Computed values

Calculations on Cs2Sn2O3 (R-3m) with MACE-MPA-0 (machine-learned potential) yield a lowest optical phonon at the zone centre (negative if imaginary) of 15.78 cm⁻¹.

With DFT (LDA), we obtain for CrNi2Pd (P4/mmm) a density of states within about 0.4 eV of the Fermi level of 1.249 states/eV per atom, a spin polarisation near the Fermi level of 65.00 % and a largest spin moment on one atom of 2.343 μB.

Calculations on MnFeNiGa (F-43m) with MACE-MPA-0 (machine-learned potential) yield a bulk modulus of 154 GPa.

With DSH, we obtain for NiPtAg2O4 (P2/m) (uniaxially strained by -1.5% along [010]) a calculated smallest direct gap of 2.574 eV.

Calculations on BaSrZn (F-43m) with MS-B86bl yield a volume of 44.5 Å³ per atom.

With PBEsol on HSE06 bands + SOC, we obtain for ordered Sc0.5In0.5N (Pmmn) a hole mobility at 300 K (mean over directions) of 144.6 cm²/(V s).

With DFT-PBEsol, we obtain for Sc2ZrCu3 (P4/mmm) a bulk modulus of 106 GPa.

With DFT-r2SCAN, we obtain for IrGa (P63/mmc) a density of 13.86 g/cm³, a mean distance to the nearest neighbour of 2.516 Å, a lattice constant a of 3.803 Å, a lattice constant c of 5.009 Å and a mean distance from the Ga site to its 2 nearest neighbours of 2.505 Å.

Calculations on CuPN2 (I-42d) with PET-OMAD-S (machine-learned potential) yield a bulk modulus of 218 GPa.

Calculations on W2CoCu (Pmm2) with PET-OMat-S (machine-learned potential) yield a volume of 13.6 Å³ per atom.

With HSE12s, we obtain for Hf2MnAu (P4/mmm) (in the unit cell of Hf2MoAu) a calculated band gap of 0.00 eV.

With DFT-r2SCAN, we obtain for In4AlPN4 (Imm2) a calculated band gap of 0.00 eV.